Computed values

At the PBEsol level, IrCoNi$_{4}$Al$_{6}$ (space group I4mm, tetragonal) shows an elastic constant C33 of 245.7 GPa, an elastic constant C44 of 133.1 GPa, a Poisson's ratio (Hill average) of 0.309, a longitudinal speed of sound in a polycrystal of 6.284 km/s, a transverse speed of sound in a polycrystal of 3.304 km/s and an elastic Debye temperature of 480.6 K. At the PBEsol level, Z phase (TaCrN) shows an elastic constant C33 of 551.5 GPa, an elastic constant C44 of 136.1 GPa, a Poisson's ratio (Hill average) of 0.259, a longitudinal speed of sound in a polycrystal of 6.755 km/s, a transverse speed of sound in a polycrystal of 3.851 km/s and an elastic Debye temperature of 575.0 K. At the PBEsol level, PbCd$_{2}$Se$_{2}$Te (space group P3m1, trigonal) shows an elastic constant C33 of 87.99 GPa, an elastic constant C44 of 31.19 GPa, a Poisson's ratio (Hill average) of 0.316, a longitudinal speed of sound in a polycrystal of 3.496 km/s, a transverse speed of sound in a polycrystal of 1.814 km/s and an elastic Debye temperature of 204.7 K. At the r2SCAN level, Cs$_{2}$YScSe$_{4}$ (space group P$\bar{3}$m1, trigonal) (with the lattice vectors of Cs$_{2}$YScS$_{4}$) shows an elastic constant C33 of 122.6 GPa, an elastic constant C44 of 40.31 GPa, a Poisson's ratio (Hill average) of 0.291, a longitudinal speed of sound in a polycrystal of 4.459 km/s, a transverse speed of sound in a polycrystal of 2.420 km/s and an elastic Debye temperature of 266.1 K. According to rev-vdW-DF2, disilicon tritelluride (space group P$\bar{3}$1m, trigonal) has an elastic constant C33 of 35.41 GPa, an elastic constant C44 of 8.20 GPa and a Poisson's ratio (Hill average) of 0.309. At the r2SCAN level, BaAu$_{3}$Cu$_{2}$ (space group P6/mmm, hexagonal) shows an elastic constant C33 of 152.7 GPa, an elastic constant C44 of 34.41 GPa, a Poisson's ratio (Hill average) of 0.385, a longitudinal speed of sound in a polycrystal of 3.174 km/s, a transverse speed of sound in a polycrystal of 1.372 km/s and an elastic Debye temperature of 170.1 K. At the r2SCAN level, Tl2ZnSnSe4 (space group I-42m) shows an elastic constant C33 of 80.47 GPa, an elastic constant C44 of 12.90 GPa, a Poisson's ratio (Hill average) of 0.284, a longitudinal speed of sound in a polycrystal of 2.681 km/s, a transverse speed of sound in a polycrystal of 1.472 km/s and an elastic Debye temperature of 161.8 K. According to r2SCAN, Ru$_{2}$CoNiAl$_{4}$ (space group P4mm, tetragonal) has an elastic constant C33 of 351.0 GPa, an elastic constant C44 of 129.5 GPa, a Poisson's ratio (Hill average) of 0.252, a longitudinal speed of sound in a polycrystal of 7.096 km/s, a transverse speed of sound in a polycrystal of 4.086 km/s and an elastic Debye temperature of 582.8 K. According to r2SCAN, Sr$_{2}$PI (space group R$\bar{3}$m, rhombohedral) has an elastic constant C33 of 48.41 GPa, an elastic constant C44 of 18.49 GPa, a Poisson's ratio (Hill average) of 0.237, a longitudinal speed of sound in a polycrystal of 3.814 km/s, a transverse speed of sound in a polycrystal of 2.239 km/s and an elastic Debye temperature of 226.3 K. At the PBEsol level, ScAlSi2 (space group P-3m1) (on the lattice of YAlSi2) shows an elastic constant C33 of 73.37 GPa, an elastic constant C44 of 30.51 GPa, a Poisson's ratio (Hill average) of 0.297, a longitudinal speed of sound in a polycrystal of 5.835 km/s, a transverse speed of sound in a polycrystal of 3.135 km/s and an elastic Debye temperature of 389.4 K. According to r2SCAN, Co$_{4}$CdIn$_{3}$ (space group P4/mmm, tetragonal) (with the lattice vectors of Co$_{4}$ZnIn$_{3}$) has an elastic constant C33 of 272.7 GPa, an elastic constant C44 of 117.6 GPa, a Poisson's ratio (Hill average) of 0.306, a longitudinal speed of sound in a polycrystal of 5.437 km/s, a transverse speed of sound in a polycrystal of 2.874 km/s and an elastic Debye temperature of 398.2 K. At the PBEsol level, Na$_{3}$NO$_{3}$Se (space group R3c, rhombohedral) (with the lattice vectors of Ag$_{3}$NO$_{3}$Se) shows an elastic constant C33 of 81.52 GPa, an elastic constant C44 of 26.52 GPa, a Poisson's ratio (Hill average) of 0.318, a longitudinal speed of sound in a polycrystal of 4.239 km/s, a transverse speed of sound in a polycrystal of 2.190 km/s and an elastic Debye temperature of 298.2 K. At the GFN1-xTB (tight binding) level, NbWMoSe6 (space group P3m1) (remark: doubtful: it relaxed to a cell whose proportions differ from the given one's by over 8%) shows an elastic constant C33 of 97.47 GPa, an elastic constant C44 of 11.80 GPa and a Poisson's ratio (Hill average) of 0.281. According to PBEsol, La$_{2}$Te$_{2}$HF (space group P$\bar{6}$m2, hexagonal) has an elastic constant C33 of 114.5 GPa, an elastic constant C44 of 48.53 GPa, a Poisson's ratio (Hill average) of 0.246, a longitudinal speed of sound in a polycrystal of 4.376 km/s, a transverse speed of sound in a polycrystal of 2.541 km/s and an elastic Debye temperature of 296.8 K. According to PBEsol, Lu$_{3}$ZnN (space group P4/mmm, tetragonal) has an elastic constant C33 of 145.0 GPa, an elastic constant C44 of 72.11 GPa, a Poisson's ratio (Hill average) of 0.259, a longitudinal speed of sound in a polycrystal of 3.917 km/s, a transverse speed of sound in a polycrystal of 2.235 km/s and an elastic Debye temperature of 279.4 K. At the PBEsol level, HfRu$_{4}$Zn$_{2}$Ge (space group P4/mmm, tetragonal) shows an elastic constant C33 of 314.8 GPa, an elastic constant C44 of 122.7 GPa, a Poisson's ratio (Hill average) of 0.307, a longitudinal speed of sound in a polycrystal of 5.482 km/s, a transverse speed of sound in a polycrystal of 2.893 km/s and an elastic Debye temperature of 399.2 K. At the rev-vdW-DF2 level, HfZr2S6 (space group P-31m) shows an elastic constant C33 of 40.20 GPa, an elastic constant C44 of 11.21 GPa and a Poisson's ratio (Hill average) of 0.215. At the HSE06 level, Mg$_{2}$GeTe$_{4}$ (space group I$\bar{4}$2m, tetragonal) (with the lattice vectors of Mg$_{2}$SiTe$_{4}$) shows an elastic constant C33 of 27.64 GPa, an elastic constant C44 of 16.34 GPa, a Poisson's ratio (Hill average) of 0.326, a longitudinal speed of sound in a polycrystal of 2.932 km/s, a transverse speed of sound in a polycrystal of 1.491 km/s and an elastic Debye temperature of 152.7 K. According to HSE06, Ca$_{2}$BO$_{3}$F (space group R$\bar{3}$c, rhombohedral) has an elastic constant C33 of 76.79 GPa, an elastic constant C44 of 2.73 GPa and a Poisson's ratio (Hill average) of 0.422. At the HSE06 level, Ta2AlC MAX phase (space group P63/mmc) shows an elastic constant C33 of 352.0 GPa, an elastic constant C44 of 165.5 GPa, a Poisson's ratio (Hill average) of 0.242, a longitudinal speed of sound in a polycrystal of 5.691 km/s, a transverse speed of sound in a polycrystal of 3.318 km/s and an elastic Debye temperature of 452.2 K. In the lab, it shows a Poisson's ratio of 0.2 (211 MAX phase), a longitudinal speed of sound of 5350 m/s, or 5.35 km/s (211 MAX phase), a transverse speed of sound of 3250 m/s (211 MAX phase) and a Debye temperature of 326 K (211 MAX phase, calorimetric). At the HSE06 level, W$_{2}$GaC (space group P6$_{3}$/mmc, hexagonal) shows an elastic constant C33 of 345.8 GPa, an elastic constant C44 of 144.4 GPa, a Poisson's ratio (Hill average) of 0.298, a longitudinal speed of sound in a polycrystal of 5.147 km/s, a transverse speed of sound in a polycrystal of 2.760 km/s and an elastic Debye temperature of 388.6 K. According to PBEsol, ZrAuGa (space group P-6m2) has an elastic constant C33 of 156.9 GPa, an elastic constant C44 of 81.47 GPa, a Poisson's ratio (Hill average) of 0.299, a longitudinal speed of sound in a polycrystal of 4.578 km/s, a transverse speed of sound in a polycrystal of 2.452 km/s and an elastic Debye temperature of 310.1 K. According to PBEsol, Zr$_{3}$Au$_{2}$ (space group I4/mmm, tetragonal) has an elastic constant C33 of 172.2 GPa, an elastic constant C44 of 77.31 GPa, a Poisson's ratio (Hill average) of 0.312, a longitudinal speed of sound in a polycrystal of 4.214 km/s, a transverse speed of sound in a polycrystal of 2.204 km/s and an elastic Debye temperature of 270.9 K. At the rev-vdW-DF2 level, YPt3Ge (space group P4mm) shows an elastic constant C33 of 201.1 GPa, an elastic constant C44 of 29.40 GPa, a Poisson's ratio (Hill average) of 0.332, a longitudinal speed of sound in a polycrystal of 3.825 km/s, a transverse speed of sound in a polycrystal of 1.919 km/s and an elastic Debye temperature of 240.2 K. At the PBEsol level, GdAgOS (space group P4/nmm, tetragonal) shows an elastic constant C33 of 107.6 GPa, an elastic constant C44 of 29.53 GPa, a largest spin moment on one atom of 6.842 μB, a Poisson's ratio (Hill average) of 0.308, a longitudinal speed of sound in a polycrystal of 4.269 km/s and a transverse speed of sound in a polycrystal of 2.251 km/s. At the PBEsol level, In$_{4}$BP$_{5}$ (space group I$\bar{4}$m2, tetragonal) shows an elastic constant C33 of 122.4 GPa, an elastic constant C44 of 42.34 GPa, a Poisson's ratio (Hill average) of 0.302, a Vickers hardness (empirical estimate) of 5.233 GPa, a longitudinal speed of sound in a polycrystal of 5.112 km/s and a transverse speed of sound in a polycrystal of 2.721 km/s. At the PBEsol level, Rb$_{2}$CuAuC$_{4}$ (space group P4/mmm, tetragonal) shows an elastic constant C33 of 365.6 GPa, an elastic constant C44 of 1.38 GPa and a Poisson's ratio (Hill average) of 0.294. According to r2SCAN, Ca$_{2}$LuNi$_{7}$P$_{3}$ (space group I$\bar{4}$m2, tetragonal) has an elastic constant C33 of 194.9 GPa, an elastic constant C44 of 68.49 GPa, a Poisson's ratio (Hill average) of 0.308, a longitudinal speed of sound in a polycrystal of 5.595 km/s, a transverse speed of sound in a polycrystal of 2.945 km/s and an elastic Debye temperature of 402.3 K. According to r2SCAN+D3(BJ), 1T-hafnium disulphide has an elastic constant C33 of 37.91 GPa, an elastic constant C44 of 10.23 GPa and a Poisson's ratio (Hill average) of 0.216. At the PBEsol level, silver aluminum disulfide (space group P3m1, trigonal) shows an elastic constant C33 of 196.5 GPa, an elastic constant C44 of 24.24 GPa, a Poisson's ratio (Hill average) of 0.322, a longitudinal speed of sound in a polycrystal of 5.415 km/s, a transverse speed of sound in a polycrystal of 2.777 km/s and an elastic Debye temperature of 354.3 K. At the PBEsol level, Ca$_{5}$PdCu$_{4}$ (space group P4/mmm, tetragonal) shows an elastic constant C33 of 69.16 GPa, an elastic constant C44 of 25.07 GPa, a Poisson's ratio (Hill average) of 0.287, a longitudinal speed of sound in a polycrystal of 4.133 km/s, a transverse speed of sound in a polycrystal of 2.259 km/s and an elastic Debye temperature of 270.8 K. At the PBEsol level, Sc$_{4}$RhAu$_{2}$Ga (space group R$\bar{3}$m, rhombohedral) shows an elastic constant C33 of 200.4 GPa, an elastic constant C44 of 34.04 GPa, a Poisson's ratio (Hill average) of 0.347, a longitudinal speed of sound in a polycrystal of 4.420 km/s, a transverse speed of sound in a polycrystal of 2.137 km/s and an elastic Debye temperature of 272.2 K.